Calculated properties

Ag$_2$Au$_2$Ca$_7$ (#44)
functional: r2SCAN
shear modulus: 12.2 GPa
Young's modulus: 32.8 GPa
Poisson ratio: 0.34
density: 4.55 g/cm³
hydrostatic bulk modulus: 34.5 GPa
universal anisotropy index: 1.2

As$_4$Ni$_4$TiZr$_2$ (#6)
functional: r2SCAN
shear modulus: 67.7 GPa
Young's modulus: 176 GPa
Poisson ratio: 0.30
density: 7.38 g/cm³
hydrostatic bulk modulus: 144 GPa
universal anisotropy index: 0.09

Pt$_2$ScSn$_2$ (#11)
functional: r2SCAN
shear modulus: 27.7 GPa
Young's modulus: 76.2 GPa
Poisson ratio: 0.37
density: 10.8 g/cm³
hydrostatic bulk modulus: 95.7 GPa
universal anisotropy index: 2.0

V5Cr4Zn (P4/mmm)
functional: r2SCAN
shear modulus: 54.0 GPa
Young's modulus: 142 GPa
Poisson ratio: 0.31
density: 6.77 g/cm³
hydrostatic bulk modulus: 125 GPa
universal anisotropy index: 0.35

NiO$_6$PtSn (#102)
functional: r2SCAN+U
shear modulus: 70.7 GPa
Young's modulus: 185 GPa
Poisson ratio: 0.31
density: 7.83 g/cm³
hydrostatic bulk modulus: 152 GPa
universal anisotropy index: 3.5

Mg$_7$Sc$_6$ (#166)
functional: r2SCAN
shear modulus: 25.1 GPa
Young's modulus: 64.6 GPa
Poisson ratio: 0.29
density: 2.37 g/cm³
hydrostatic bulk modulus: 50.4 GPa
universal anisotropy index: 0.38

B$_4$Rh$_6$Sr (#191)
functional: r2SCAN
shear modulus: 93.3 GPa
Young's modulus: 241 GPa
Poisson ratio: 0.29
density: 8.04 g/cm³
hydrostatic bulk modulus: 192 GPa
universal anisotropy index: 0.20

Sc3Zn4Ga4 (Immm)
functional: r2SCAN
shear modulus: 51.3 GPa
Young's modulus: 129 GPa
Poisson ratio: 0.26
density: 6.03 g/cm³
hydrostatic bulk modulus: 86.4 GPa
universal anisotropy index: 1.1

Ni$_3$Pb$_2$S$_2$ (#166)
functional: r2SCAN
shear modulus: 27.4 GPa
Young's modulus: 72.6 GPa
Poisson ratio: 0.32
density: 8.73 g/cm³
hydrostatic bulk modulus: 68.6 GPa
universal anisotropy index: 0.42
measured: density 8.867 g/cm³ (β, shandite, X-ray)

In$_2$O$_7$Zn$_4$ (#194)
functional: r2SCAN
shear modulus: 48.0 GPa
Young's modulus: 130 GPa
Poisson ratio: 0.36
density: 6.11 g/cm³
hydrostatic bulk modulus: 150 GPa
universal anisotropy index: 0.30

KUO2(NO3)3 (C2/c)
functional: r2SCAN
shear modulus: 4.7 GPa
Young's modulus: 12.6 GPa
Poisson ratio: 0.35
density: 3.55 g/cm³
hydrostatic bulk modulus: 13.5 GPa
universal anisotropy index: 3.6

NiO$_4$V (#12)
functional: r2SCAN+U
shear modulus: 55.9 GPa
Young's modulus: 147 GPa
Poisson ratio: 0.31
density: 4.32 g/cm³
hydrostatic bulk modulus: 118 GPa
universal anisotropy index: 0.89